The (110) face of NiRuTi₂Ge₂ [Pmn2₁, No. 31] (9.7 Å slab) was studied in HSE06 hybrid DFT, where its density of states within about 0.2 eV of the Fermi level equals 0.398 states/eV per atom. Mo₄NbTi [Cmmm, No. 65] was studied in DFT-LDA, where its density of states within about 0.2 eV of the Fermi level equals 0.587 states/eV per atom. The (10-10) surface of LaPd2Ga [P63/mmc] (11.4 Å film) was studied in HSE06 hybrid DFT, where its density of states within about 0.2 eV of the Fermi level equals 0.476 states/eV per atom. Within DFT-LDA, the (010) face of Sn₅In [Cmmm, No. 65] (7.2 Å slab) (remark: doubtful) is found to have a density of states within about 0.2 eV of the Fermi level of 0.763 states/eV per atom.